When Cu2AlGaBr8 (space group C2) is calculated with LDA, the energy of mixing from CuGaBr4 and CuAlBr4 in the I-4 structure is 0.006 meV/atom.